First-principles data

Crystal; Symmetry; Case; Theory; Result
CdFe(CO3)2; P-1; -; r2SCAN+U; enthalpy of formation -1.6 eV per atom
Ba2MgGe2; P4/mbm, #127; -; PBE; total magnetic moment per atom 0.0 μB/atom
GdTiVB6; Pmma; -; PBE; enthalpy of formation -0.8 eV per atom
CsFeTiO4; P321, #150; transition: Néel; r2SCAN linear response; "paramagnetic Curie temperature θp from linear-response theory -1378 K; width of the magnon spectrum calculated by linear response 165 meV; magnon velocity vm calculated by the linear-response method 58.8 km s⁻¹"
La2NiRhO6; P21/m, #11; -; r2SCAN+U; enthalpy of formation -2.5 eV per atom
LiVO2; C2/m, #12; -; r²SCAN; total magnetic moment per atom 0.0 μB/atom
LiMoSe2; P-1, #2; -; HSE06; calculated energy band gap 1.3 eV
RbAuTe; Pmma, #51; -; r²SCAN; total magnetic moment per atom 0.0 μB/atom
Pb2PdCl6; P21/c, #14; -; HSE06+D3; calculated energy band gap 3.0 eV
ordered W0.5Mo0.5C; P63/mmc, #194; -; PBE; atomic volume 11 A^3/atom
HgV2O6; C2/m, #12; -; r²SCAN; high-frequency dielectric constant ε∞ (r2SCAN) 4.99
NiB2O4; C2/c; -; PBE; "maximum magnetic moment on an individual atom 1.57 Bohr magnetons; magnetisation μ0M 0.00 T; energy advantage of parallel spin alignment over the best alternative arrangement -22 meV per magnetic atom"